{"compound": "intermediate in the gas-phase formation of MoO2BrCl and BBr2Cl from MoO2Cl2 and BBr3 via ligand exchange", "system": "spin singlet, original and newly formed bonds coexisting", "method": "ωB97X-D3(BJ)", "r(B–Cl) for the bond made in the reaction [angstrom]": 1.90, "B-Cl MBO (bond formed on reaction)": 0.86}
{"compound": "formation of IrF5* and F* from IrF6* on the Al/Ir-terminated IrAl(110) slab with H preadsorbed at an areal density of 7.8 nm⁻²", "system": "periodic surface cell of 1.02 square nanometres", "method": "harmonic transition-state theory on optB88-vdW//rev-vdW-DF2", "remark": "the same calculation in rev-vdW-DF2 missed its lab check on clean surfaces' barriers; the layer rearranges into a higher form than its reference, and a lower one may exist; an adsorbed state may be short-lived; may be too fast, as any rise to the separated fragments isn't counted", "log10(k_1/s⁻¹), forward step, T = 200 °C": 12.4, "log10(k_1/s⁻¹), forward step, T = 300 °C": 12.4, "log10(k_1/s⁻¹), forward step, T = 400 °C": 12.4}
{"compound": "HfZrO4", "space_group": "Pc", "system": "Ti on Hf's site, net spin 1 μB at charge +1 and 0 μB at charge 0", "method": "DD-r²SCAN", "remark": "the same atoms are lower as another defect", "ΔQ in the one-dimensional configuration coordinate diagram (+1/0) [amu^½ Å]": 3.12, "maximum atomic displacement between charge states +1 and 0 [angstrom]": 0.21}
{"compound": "Si-I", "system": "In_Si–Cr_i pair, charge 0, spin 5/2, about C3v symmetry, nucleus: In with 4 Si at 2.45 to 2.60 Å and 1 Cr at 2.64 Å, part of the defect, 2.64 Å from the atom with the most spin", "method": "r²SCAN on HSE06 geometries", "remark": "rough, as it's sensitive to the k-mesh; the isotropic part lacks core polarization; in a test radical the isotropic part was over 25% off the all-electron value", "¹¹⁵In isotropic hyperfine constant [MHz]": -16.1, "b(¹¹⁵In) (A∥ = a + 2b) [MHz]": -3.45}